DFT results

transition-state theory on optB88-vdW//r2SCAN+rVV10 (no better than guessing on published processes) predicts that the initial uptake of bis(tert-butylimido)bis(dimethylamido)molybdenum with no inhibitor on bare Mo(110) versus hydroxylated monoclinic ZrO2(-111), with 4.5 bridging OH per nm² (precursor at 10 Pa) (remark: r2SCAN+rVV10 missed its lab check on sticking probabilities; first steps on ideal surfaces, not a film's selectivity; this approach missed its lab check on selectivity; uptake on Mo(110) may be too high) has a log10 of the Mo(110)/ZrO$_2$ uptake rate ratio at 150 °C of 0.0, a log10 of the Mo(110)/ZrO$_2$ uptake rate ratio at 250 °C of 0.0 and a log10 of the Mo(110)/ZrO$_2$ uptake rate ratio at 350 °C of 0.2.